{"compound": "an O vacancy near the interface of amorphous HfO2 on monolayer MoS2", "system": "1.1 Å into the amorphous HfO2 from interface 1, at a site bonded to 2 Hf", "method": "TASK", "remark": "one site in one model; shallow levels aren't counted; the defect moves or rebonds away from this site; a lower structure may be missing", "stable charge across the gap of monolayer MoS2 [e]": 2}
{"compound": "•O=Al2 center near the interface of a-Al2O3 with single-layer MoS2", "system": "0.9 Å into the amorphous Al2O3 from interface 2", "method": "HISS", "remark": "one site in one model; shallow levels aren't counted; a metastable neutral radical may be missing", "stable charge across the gap of monolayer MoS2 [e]": -1}